| Compound | System | Theory | Smallest Cl-Si-Cp angle [degrees] | Largest Cl-Si-Cp angle [degrees] |
|---|---|---|---|---|
| gaseous SiCpCl3 | name: trichloro(cyclopentadienyl)silane | ωB97X-D3(BJ) | 88 | 120 |
| gaseous SiCpCl3⁻ | doublet, anion of: trichloro(cyclopentadienyl)silane | ωB97X-D3(BJ) | 81 | 112 |